Calculated properties

Ba3TiO5 (I4/mcm, no. 140) by DFT (PBE) → E_form -2.89 eV atom⁻¹